Σ37 (610)[001] symmetric tilt grain boundary in fcc Cu; DFT-r2SCAN (remark: not checked against measurements); separation energy: 2.81 J/m^2
gas-phase dissociative electron attachment e⁻ + MeNHNH2 → NHMe + NH2⁻, parent molecule: methylhydrazine; B2GP-PLYP-D3(BJ)//ωB97X-D3(BJ) (remark: not checked against measurements); thermodynamic threshold (T = 0 K): 1.94 eV
ordered Hf0.5Zr0.5O2 (space group #7), La_Zr defect, polar orthorhombic phase, Hf and Zr in alternate (001) planes, charge +2, spin 3/2, about C1 symmetry, nucleus: La with 8 O at 2.29 to 2.91 Å, part of the defect, 4.7 Å from the atom with the most spin; PBEsol on HSE06 geometries (remark: a lower, rearranged state exists; the ground state is unsure; the defect's images may have set the spin's place); Voronoi spin population of the atom: 0.050 electrons
(111)-oriented CoSi2 with a bare surface ending in the atomic planes Si, Co, Si, C atom (in C2H5Zn; bonded to 2 H, C and Zn) of reacted ZnEt2 (split into C2H5Zn (on Co and Si) and C2H5 (on Si)), at a coverage of 0.91/nm²; PBEsol ΔSCF on r2SCAN+rVV10 geometries (remark: its lab check passed, but had no case like this; other products may be lower); C 1s BE (vs. EF, one-point calibration to experiment): 282.79 eV
corundum (aluminium oxide), N_i defect, charge +2, spin 1/2, about C1 symmetry, nucleus: O with 4 Al at 1.87 to 1.93 Å, 2.28 Å from the atom with the most spin; DFT-HSE06 (remark: a lower, rearranged state exists; the sign means little, as η is near 1); e²qQ/h for ¹⁷O: -2.63 MHz; EFG asymmetry (Vxx − Vyy)/Vzz: 0.96
elementary step CH3CHCHC* + * → CH3CCHC* + H* on θ-CuAl2(001) with Al termination; harmonic transition-state theory on rev-vdW-DF2 (remark: this method missed its lab check on barriers; the surface itself rearranges); 300 °C reverse rate constant per site at unit coverages, log10(k/s⁻¹): 6.0
gas-phase reaction TeH(OMe) → TeH + OMe; ωB97M(2)//PBE0-D3(BJ) (remark: not checked against measurements; spin-orbit coupling is treated only roughly); bond dissociation enthalpy at 298 K: 204.1 kJ mol⁻¹
(N2)_i in amorphous In–Ga–Zn–O (In:Ga:Zn = 1:1:4), cavity-adjacent position occupied in the 0 charge state by molecular N2, with a 2.34 Å Zn–N bond and the second N uncoordinated by metal, εF at the CBM, chemical potential taken from N2 gas; HSE06 (relaxed in HSE06) (remark: a learned potential made the glass; not checked against measurements; without dispersion; one site in one model); formation energy in charge state 0: 1.40 eV
CHCHCHC adsorbed on Rh(211); rev-vdW-DF2 (remark: this method missed its lab check); formation energy referenced to gas-phase CH4 and H2: 3.23 eV
bare Ru(0001) versus 4H-SiC(0001), with one OH on each top Si atom, initial uptake of tricarbonyl(trimethylenemethane)ruthenium after the inhibitor aniline (100 Pa; a full layer wherever it stays), precursor pressure at the surface 10 Pa; transition-state theory on r2SCAN+rVV10 (no better than guessing on published processes) (remark: this method missed its lab check on sticking probabilities; first steps on ideal surfaces, not a film's selectivity; this approach missed its lab check on selectivity; uptake on Ru(0001) may be too high; uptake on hydroxylated SiC may be too high); log10 of the uptake rate on Ru(0001) over that on hydroxylated SiC at 150 °C: 21.2; log10 of the uptake rate on Ru(0001) over that on hydroxylated SiC at 250 °C: 17.8; log10 of the uptake rate on Ru(0001) over that on hydroxylated SiC at 350 °C: 15.6
layered hexagonal AlN alloyed with Ca and Ta (4.17% and 2.08% of the cation sublattice, respectively), flat layers imposed, fully relaxed, single Al45Ca2TaN48 SQS; r2SCAN+rVV10; mean qB(Al): 2.52 e; mean qB(Ca): 1.38 e; mean qB(Ta): 2.58 e; mean qB(N): -2.48 e
amorphous In-Zn oxide (In:Zn = 2:1), In atom (with a share of the trapped electrons; neighbours O at 2.12, 2.24, 2.31 and 2.32 Å; nearest metal In at 3.04 Å; 1.41 Å from the defect) at an O vacancy (charge 0; the missing O was bonded to 3 In; nearest metals In at 1.4 Å, In at 2.1 Å, In at 2.4 Å, In at 3.3 Å and In at 3.3 Å); DFT-r2SCAN (remark: such values missed their lab check, which had only other elements; a learned potential made the glass); ¹¹⁵In NQCC (C_Q): -217 MHz; electric-field-gradient (EFG) asymmetry η: 0.49
LiF (100) surface, reaction Li* + F* + HCOOH(g) → Li(HCOO)* + HF(g) at a top Li atom (originally bonded to 5 F), cell area 1.18 nm²; ωB97M-V//r2SCAN+rVV10 (remark: not checked against measurements); reaction energy of the ligand uptake step: 0.58 eV
CH3CHCH_ads → CH3CCH_ads + H_ads on silicon-terminated Mo3Si(110); rev-vdW-DF2; length of the breaking C-H bond in the transition state: 1.66 Å; ν‡ (magnitude of the imaginary frequency, fixed slab): 764 cm^-1; net QTAIM charge on the adsorbate in the transition state: -1.25 e; E_ZPE(TS) − E_ZPE(IS): -0.17 eV
TiSi (space group Pnma), Ti vacancy; r2SCAN + transition-state theory with r2SCAN vibrations (remark: this method missed its lab check on diffusion in compounds); log10 of the defect diffusion coefficient along the c axis in cm²/s at 300 °C: -31.5
one Cr adatom on free-standing monolayer h-BN with a Stone-Wales defect, binding site reached from above the sheet; r2SCAN+rVV10 (remark: this method missed its lab check; the atom heals the defect); height above the mid-plane of the sheet: 2.36 Å
baddeleyite-type hafnium dioxide, (F_i–H_i) defect complex, net spin moment: 1 μB for charge -1, 0 μB for charge -2, metastable defect configuration for charge -2; DFT-r2SCAN (remark: one charge is never the lowest (negative U); the pair isn't bound at some charges; one charge would lose its carrier to a band; the host also self-traps holes; such energies were too low in their lab check); classical (Franck-Condon) emission energy for radiative hole capture at charge -2: 4.39 eV
initially bare wurtzite ZnO(10-10), after replacing 0.7 O per nm² by 2 F each, reaction O(surface) + F2(g) → 2 F(surface) + 1/2 O2(g), 1.34 nm² cell; HSE06//r2SCAN+rVV10 (remark: not checked against measurements); mean ΔE_rxn from zero up to this coverage: -4.74 eV
amorphous SiO2 with 4.1×10¹⁴ OH/cm², reaction O-H* + Hf(NMe2)4 → O-Hf(NMe2)3* + HNMe2 (Hf(NMe2)4 = tetrakis(dimethylamido)hafnium) at a full inhibitor layer of 1,3-dimethylimidazol-2-ylidene (bound by IMe + H* → C5H9N2*; 0.7 per nm²), supercell area of 1.45 nm²; rev-vdW-DF2//r2SCAN+rVV10 (remark: not checked against measurements; one patch of a glass that a learned potential made; the slab has a lower form); E(adsorbed products) − E(separated reactants): -1.91 eV; ΔEr for non-interacting reactants going to non-interacting products: -1.82 eV
first transition state in the aqueous cleavage of the Si-Si bond of SiF-Si at a corner of a ten-atom cage cut from silicon and capped with H, as on a (111) face (a cluster model of silicon) by HF2⁻, 3 further explicit waters, etchant at 1 mol/L, associative path; at this point: Si-F forms; ωB97M-V/SMD//B3LYP-D4; Wiberg bond order (WBO) of the silicon–silicon bond to the leaving group: 0.95; IAO partial charge of the central Si: 0.71 e; IAO charge q(Si) of the leaving atom: 0.20 e; forming-bond Si–F Wiberg index: 0.20
sinoite (disilicon dinitride oxide), (F_O–O_N) defect complex, ground-state structure at each charge state q; DFT-r2SCAN (remark: not checked against measurements); defect relaxation volume for q = 0: -2.6 Å³; slope of the defect formation energy versus biaxial strain in the (001) plane (tensile positive) for charge state 0: 78 meV/%; strain derivative of the defect formation energy under uniaxial tension along [100], charge state 0: 115 meV/%
Pca2₁ ZrO2 with 6.25% Sc on cation sites, compensated by vacancies on 1.56% of O sites, (001) film, +1% biaxial strain, one Zr30Sc2O63 SQS; DFT-r2SCAN (remark: not checked against measurements); a-axis lattice constant: 5.329 Å; lattice parameter b: 5.121 Å; c lattice parameter: 5.078 Å
Ga-Gd co-doped wurtzite AlN with 12.5% Ga and 12.5% Gd on the cation sites, fully relaxed, single Al36Ga6Gd6N48 SQS; r2SCAN+rVV10 (remark: this method missed its lab check); ordinary component of the high-frequency dielectric tensor, E ⊥ c: 4.86; high-frequency dielectric constant parallel to the c axis: 4.98
α-PbO2-type TiO2 with 4 Te for Ti in 8 formula units, one quasi-random cell, stress-free; HSE06 on r2SCAN+rVV10 geometries (remark: the same calculation in r2SCAN+rVV10 missed its lab check; functionals give different forms of the rutile cell; functionals give different forms of the α-PbO2-type cell; these methods wrongly put other TiO2 phases below rutile; the α-PbO2-type cell's phonons weren't tested); energy difference ΔE relative to the rutile structure: -128.4 meV per formula unit
aqueous cleavage of the Si-Si bond of SiF-Si at a corner of a ten-atom cage cut from silicon and capped with H, as on a (111) face (a cluster model of silicon) by F⁻, 3 added explicit waters, c(etchant) = 1 mol/L, along the associative path; ωB97M-V/SMD//B3LYP-D4 (remark: this method missed its lab check); electronic energy of the post-reaction complex with respect to the separated reactants: -140.1 kJ mol⁻¹
reaction MoO2(CH3C(O)CHC(CH2)O)(acac)* → MoO2(acac)* + CH3C(O)CHC(CH2)O* on Mo(111), acac: acetylacetonate; harmonic transition-state theory on optB88-vdW//rev-vdW-DF2 (remark: the same calculation in rev-vdW-DF2 missed its lab check on barriers); base-10 logarithm of the forward reaction rate constant in s⁻¹ at 200 °C: 7.9; base-10 logarithm of the forward reaction rate constant in s⁻¹ at 300 °C: 8.9; base-10 logarithm of the forward reaction rate constant in s⁻¹ at 400 °C: 9.6; 300 °C reverse rate constant per site at unit coverages, log10(k/s⁻¹): 5.4
reaction BCl2(NCO)(g) + e⁻ → BCl(NCO)⁺(g) + Cl(g) + 2e⁻; PBE0-D3(BJ)//ωB97X-D3(BJ) (remark: not checked against measurements); thermodynamic threshold (T = 0 K): 12.03 eV
Si (Fd-3m) doped with 0.463 at.% substitutional As (2.3×10²⁰ cm⁻³), periodic dopants in the neutral charge state, lattice vectors of the r2SCAN-relaxed undoped host, spin-orbit effects omitted; DFT-r2SCAN (remark: not checked against measurements); valence-band shift ΔEv relative to the undoped crystal, aligned at the host cores: -0.015 eV; spectral weight PKm(k) of the valence band edge state: 99 %; As character of the VBM: 0.4 %; CBM energy of the doped crystal relative to the pristine CBM, after alignment at the host cores: -0.025 eV; Bloch spectral weight of the CB edge: 98 %; As share of the CB edge: 1.4 %
tetragonal BaNi2As2, after r2SCAN structural relaxation; r2SCAN + SOC + Boltzmann transport with a constant mean free path (remark: the same calculation in r2SCAN missed its lab check; a component's sign depends on the scattering that is assumed; so anisotropic that a polycrystal's value can lie far from the mean); low-field Hall coefficient R0 for H ∥ a at T = 295 K: -0.946 ×10⁻¹⁰ m³/C; low-field ordinary Hall coefficient RH at 295 K for B ∥ c: 0.480 ×10⁻¹⁰ m³/C; ordinary RH at 295 K (low-field limit, directional average, negative if electron-like): -0.471 ×10⁻¹⁰ m³/C
Ir_5 cluster on the clean MgO(100) surface, minimum-energy surface-parallel geometry; r2SCAN+rVV10 (remark: the program warned about an electronic state; the flat form isn't level); r_min(Ir-Ir) within the cluster: 2.29 Å; shortest distance to a surface O atom: 1.94 Å; Bader charge transfer from the cluster to the support (positive when the cluster loses electrons): -0.48 e; Hirshfeld-partitioned net spin moment on the supported cluster: 3.1 Bohr magnetons; E_adh (vs. isolated cluster at its as-adsorbed geometry, positive if bound): 3.31 eV
the (120) twin boundary in C54 TiSi2, with a the shortest axis and c the longest; RPBE (remark: not checked against measurements; a lower structure may exist); γGB: 1.135 J/m^2
one K atom on a free-standing pristine PtS2 monolayer with the octahedral 1T structure, adsorbed state, 48-atom supercell of the sheet; HSE06+rVV10 on r2SCAN+rVV10 geometries (remark: the spin state depends on the k-mesh); highest occupied level relative to vacuum on the atom side: -3.66 eV; energy of the lowest unoccupied state referenced to the atom-side vacuum level: -3.02 eV